Simulation summary

| Formula | Symmetry | Case | Theory | Magnetic moment [μ_B/atom] |
|---|---|---|---|---|
| (100)-oriented SmCoSb2 surface | #129 | 6.4 Å film | DFT-PBEsol | 1.4 |